Simulation summary

According to PBEsol ΔSCF on r2SCAN+rVV10 geometries, a surface Ga atom (bonded to 4 O, and to F of the adsorbate; 2.2 Å below the adsorbate-free surface's top heavy atom) beside intact adsorbed SiF4 on bare a-InGaZnO4 surface (adsorption density 0.86 nm⁻²) (remark: its lab check passed, but had no case like this; one small patch, and a learned potential made the glass) has a core-level Ga 2p3/2 binding-energy shift (relative to the substrate's own line) of 0.78 eV. At the PBEsol ΔSCF on r2SCAN+rVV10 geometries level, a surface Ga atom (bonded to 3 N, and to N of the adsorbate; 1.8 Å below the adsorbate-free surface's top heavy atom) beside the adsorbed product of the step NH2* + aniline → NHPh* + NH3 on GaN(10-10) with one NH2 on each surface Ga atom and one H on each surface N atom (adsorption density 1.01 nm⁻²) (remark: its lab check passed, but had no case like this; the product may have lower forms) shows a core-level Ga 2p3/2 binding-energy shift (relative to the substrate's own line) of 0.12 eV. According to PBEsol ΔSCF on r2SCAN+rVV10 geometries, a surface Ga atom (bonded to 4 O; 0.4 Å below the surface's top heavy atom; one of 4 alike) of bare β-Ga2O3(010) (remark: its lab check passed, but had no case like this; the surface is metastable, as it has a lower form) has a core-level Ga 2p3/2 binding-energy shift (relative to the substrate's own line) of 0.23 eV.